| Crystal | System | Method | Remark | Result |
|---|---|---|---|---|
| V_O + 2 H near the amorphous SiO2/amorphous InGaZnO4 interface, model 2 | at a depth of 1.8 Å in amorphous SiO2 from interface 2 | TASK | one site in one model; a metastable level in HSE06; the same calculation in HSE06 missed its lab check | transition level above valence band of amorphous InGaZnO4 (+1/0) 0.60 eV |
| V_O + H near the interface of a-Al2O3 on a-InGaZnO4 | at a depth of 1.5 Å in amorphous InGaZnO4 from interface 1 | TASK | one site in one model; the glass itself may hold the carrier; the passivant doesn't stay bonded at the defect; a nearby site is lower; a lower state of another sort isn't counted; the same calculation in HSE06 missed its lab check | transition level above valence band of amorphous InGaZnO4 (+3/+1) 1.59 eV |